zincblende SiC, N interstitial, 3C polytype, charge 0, spin 1/2, about C2v symmetry, nucleus: Si with 4 C at 1.79 to 1.90 Å, 1.79 Å from the atom with the most spin, mean of 2 alike
functional: r²SCAN on HSE06 geometries
local spin population from Voronoi analysis: 0.006 electrons

Si, defect pair of substitutional Zn and substitutional Al, charge 0, spin 1/2, about Cs symmetry, nucleus: Si with 1 Zn at 2.32 Å and 3 Si at 2.33 to 2.36 Å, 4.06 Å from the atom with the most spin
functional: PBEsol on HSE06 geometries
remark: the cell is far too small for this state
local spin population from Voronoi analysis: 0.007 electrons

monoclinic HfO2 (P2_1/c, monoclinic), defect pair of an O vacancy defect and a Ti-on-Hf substitution, charge -1, spin 1/2, on the O site with 3 Hf at a mean 2.08 Å, about C1 symmetry, nucleus: Hf with 7 O at 2.05 to 2.24 Å, 3.55 Å from the atom with the most spin
functional: r²SCAN on HSE06 geometries
local spin population from Voronoi analysis: 0.004 electrons

α-quartz SiO2, defect pair of a F-on-O substitution and a F-on-O substitution, charge -1, spin 1/2, about C1 symmetry, nucleus: Si with 3 O at 1.65 to 1.68 Å and 1 Si at 2.35 Å, 2.35 Å from the atom with the most spin
functional: HSE06
remark: this charge is never the stable one
local spin population from Voronoi analysis: 0.237 electrons
s-orbital spin population in the atom's PAW sphere: 0.056 electrons
N_p↑ − N_p↓ in the atom's PAW sphere: 0.055 electrons
d contribution to the site's PAW-sphere spin magnetisation: 0.010 electrons

sinoite (Si2N2O), defect pair of a H interstitial and a F-on-O substitution, charge -1, spin 1/2, about Cs symmetry, nucleus: Si with 1 O at 1.64 Å and 3 N at 1.72 to 1.73 Å, 3.07 Å from the atom with the most spin, mean of 2 alike
functional: r²SCAN on HSE06 geometries
remark: this charge is never the stable one
local spin population from Voronoi analysis: 0.009 electrons

beta-Si3N4, Ta interstitial, charge +2, spin 3/2, about S6 symmetry, nucleus: Si with 4 N at 1.73 to 1.74 Å, 5.76 Å from the atom with the most spin, mean of 6 alike
functional: HSE06
local spin population from Voronoi analysis: 0.001 electrons

zinc-blende SiGe (F-43m), C on Si's site next to a vacancy of Si, an ordered alloy, charge -1, spin 1/2, about Cs symmetry, nucleus: Ge with 1 C at 2.09 Å and 2 Si at 2.50 to 2.51 Å, 3.53 Å from the atom with the most spin
functional: DD-PBE0 on HSE06 geometries
remark: the ground state is unsure; may be spin-contaminated
local spin population from Voronoi analysis: -0.069 electrons